First-principles data

rutile molybdenum dioxide, (110) slab, t_film = 13.9 Å by HISS → WF 5.88 eV [measured: MoO2 (P21/c): work function = 5.9 eV (photoemission spectroscopy)]
AuSn5P4 (I4/mmm), (100) surface, 7.8 Å film by SG4 → WF 4.48 eV
TiTaCu (P4/nmm), (100) surface, 9.5 Å film by DFT-PBEsol → WF 3.72 eV
Co2PtNi3Al6 (P2/m), (100) surface, 6.1 Å film by DFT-PBEsol → WF 4.87 eV
Au8 Ga2 Sb1 (No. 12), (110) slab, t_film = 3.7 Å by BEEF-vdW → WF 4.93 eV
Ni1 P1 Pd1, (100) film, approximately 14 Å thick, indexed in the unit cell of the ordered structure by DFT-PBEsol → WF 5.15 eV
Ir2PdNi (R-3m), (11-20) surface, 8.1 Å film by DFT-PBEsol → WF 4.94 eV
Al3 Cu2 Ru1 (No. 123), (110) slab, t_film = 12.8 Å by HSE12s → WF 4.68 eV